formula	system	functional	remark	log10(k_rev/s⁻¹) at 300 °C, per site at unit coverages	log10 of the reactive sticking coefficient at 300 °C
reaction Ru(PhEt)(chd)* → Ru(PhEt)* + chd* on Ru(10-11)	PhEt: ethylbenzene, chd: 1,3-cyclohexadiene	harmonic transition-state theory on rev-vdW-DF2	this method missed its lab check on barriers; only an estimate, as no saddle converged	-32.9	-6.4